Simulation summary

r²SCAN run on BaSr2PN(11-22) in P6_3/mmc, No. 194 (remark: perhaps lowered by a distortion) finished: surface formation energy = 0.65 J/m²
r²SCAN run on AgGaSi2As2P2(103) in P-4, No. 81 finished: surface formation energy = 0.72 J/m²
r²SCAN run on AlBO3(30-1) in C2/c, No. 15 finished: surface formation energy = 1.26 J/m²
r²SCAN run on potassium tantalum niobium oxide (K2TaNbO6) in R3m, No. 160, (12-32) face finished: surface formation energy = 1.14 J/m²
r²SCAN run on Ga2OF4 in P-1, (101) surface finished: surface formation energy = 0.77 J/m²
r²SCAN run on Zr7NbMo in R3, (22-43) surface finished: surface formation energy = 1.82 J/m²
r²SCAN run on PbBi4Ta2O11Te in Pmc21, (100) surface finished: surface formation energy = 0.41 J/m²
r²SCAN run on intermetallic NaSr6Mg23(331) in Fm-3m, No. 225 finished: surface formation energy = 0.65 J/m²
GGA-PBEsol run on Y2Tc3Rh in P63/mmc, (10-11) surface finished: surface formation energy = 2.26 J/m²
r²SCAN run on RuS2 in Pbca, (001) surface finished: surface formation energy = 1.15 J/m²
r2SCAN+rVV10 run on intermetallic AgBi3(11-23) in R-3m, No. 166 (remark: perhaps lowered by a distortion) finished: surface formation energy = 0.57 J/m²
r2SCAN+rVV10 run on magnesium aluminum telluride (MgAl2Te4) in I-4, No. 82, (101) face (remark: may be polar) finished: surface formation energy = 0.52 J/m²